With WC, we obtain for a (110)-oriented slab of W3GeSi5 (thickness: approx. 9 Å) an electron work function of 4.45 eV.
Calculations on MgCd3S2Se2 in R3m with HSE03 yield an electron effective mass m* of 0.16 m0.
With r²SCAN, we obtain for neutral antisite Zn on the La sublattice (ZnLa) (3-fold site) in intermetallic La2IrAgZn in P-1 (simulation box of 30 atoms) an average DOS within approximately ±0.4 eV of the Fermi level of 0.611 states/eV per atom.
Calculations on a neutral Ga vacancy (site 1 of 4) in Ga3As2Sb in R3 (24-atom cell) with AM05 (remark: doubtful) yield a net spin magnetic moment per cell of 0.200 μ_B and a maximum site-projected spin moment of 0.034 μ_B.
Calculations on a (11-20) slab of lithium thallium gallium fluoride (LiTl2GaF6) in P-3m1 (11.7 Å slab) with HSE yield an E_vac − E_VBM of 8.16 eV.
Calculations on hexagonal potassium bismuthide in P63/mmc with r²SCAN yield a cell length a of 6.174 Å and a cell parameter along the c axis of 10.95 Å. In experiments on it, a = 6.178 Å (Na3As type, low-temperature phase, below 673 K).
With DFT-LDA, we obtain for neutral antisite Mo on the Ni sublattice (MoNi) in intermetallic MoNiCu in P-6m2 (simulation box of 36 atoms) an average DOS within approximately ±0.4 eV of the Fermi level of 0.560 states/eV per atom.
With HSE, we obtain for intermetallic Pt3Ni in Pmmm an average DOS within approximately ±0.2 eV of the Fermi level of 0.543 states/eV per atom, a degree of spin polarisation around E_F of -40.45 % and a maximum site-projected spin moment of 1.332 μ_B.
With HSE, we obtain for zirconium palladium antimonide (ZrPd2Sb) in P63/mmc an average DOS within approximately ±0.4 eV of the Fermi level of 0.431 states/eV per atom.
Calculations on the (10-10) surface of Ta2Co3Si in P63/mmc (12.5 Å film) with GGA-PBEsol yield a surface energy σ of 3.33 J m⁻².
Calculations on a neutral vanadium vacancy defect (Va_V) in intermetallic VPd2Zn in P4/mmm (simulation box of 32 atoms) with r²SCAN yield a mean outward displacement of first-shell atoms from the defect site of -0.014 Å and a largest host-atom relaxation distance of 0.046 Å.
Calculations on intermetallic Sc3Ru2Cu in P4/mmm with r2SCAN+rVV10 yield a volume of 16.4 Å³ per atom.
With GAM, we obtain for intermetallic CrPd3Cu3 in P63/m (remark: not the ground state) a net magnetization of 0.57 Bohr magnetons per atom.
Calculations on the (10-10) intermetallic CoIn6Bi2 surface in P-62m (13.8 Å slab) with r2SCAN+rVV10 yield an electron work function of 4.31 eV.
With HSE06@PBE, we obtain for a (100) slab of gallium aluminum nitride (GaAlN2) in Pca21 (13.6 Å slab) an E_vac − E_VBM of 6.53 eV.
With MACE-MPA-0 (machine-learned potential), we obtain for a neutral Cr vacancy defect (VCr) (site 2 of 2) in chromium indium aluminum carbide (Cr4InAlC2) in P-6m2 (relative to the pure elements, supercell of 32 atoms) an E_form of 1.84 eV.